First-principles data

At the r²SCAN level, the 12 Zn atoms in amorphous In-Zn oxide (In:Zn = 5:1) (defect-free, quenched sample 6) (remark: not checked against measurements; a learned potential made the glass) shows a mean initial-state 1s binding energy of the 10 Zn atoms bound to 4 O minus that of all Zn atoms of -0.02 eV.